Computed values

Compound  Theory  net change in energy since the start [eV]
Si: the Si(001) surface with 2 P and 4 H added, structure 987c8f  Ours   (PBEsol)  -4.06